Task: estimate the HSE06@PBE result for a 2D sheet of rhombohedral BiSbI₆ (#146) (1-layer-thick film).
Answer: EA 3.67 eV

Q: What does PBE give for the (11-20) surface of InGaPAs (R3m) (6.1 Å film)?
A: The EA is 4.71 eV.

In the lab, SnO2 (P42/mnm) shows an electron affinity of 4.8 eV.
Q: What does PBE give for the (100) face of rutile tin dioxide (t_film = 4.8 Å)?
A: The EA is 6.22 eV.

Task: estimate the vdW-DF result for the (010) face of monoclinic Ga₄AlAs₅ (#8) (t_film = 6.1 Å).
Answer: EA 4.59 eV